La₃Pd₂Ge₇ in P2/m was studied in r2SCAN meta-GGA, where its field gradient Vzz (Pd) equals -1.45 ×10²¹ V/m², its field gradient's asymmetry (Pd) equals 0.87, its quadrupole coupling size (Pd) equals 23.1 MHz and its highest NQR line (Pd) equals 6.24 MHz.

Within r2SCAN meta-GGA, Sc₄IrPd₂ in R3̄m is found to have a field gradient Vzz (Pd) of -3.72 ×10²¹ V/m², a field gradient's asymmetry (Pd) of 0.00, a quadrupole coupling size (Pd) of 59.3 MHz and a highest NQR line (Pd) of 17.8 MHz.